First-principles data

TbFeO$_3$ (Pnma, No. 62) by UppASD on a fit to orders in HSE06 → Néel temperature that the spin dynamics takes 691 K, frequency of the highest magnons at 300 K 15.6 THz, width of the highest magnons' line at 300 K 1.3 THz
Bi$_2$Fe$_2$Al$_2$O$_9$ (Pbam, No. 55), couplings: orders-hse06, transition: Néel, kelvin: 300 by UppASD on a fit to orders in HSE06 → Néel temperature that the spin dynamics takes 32 K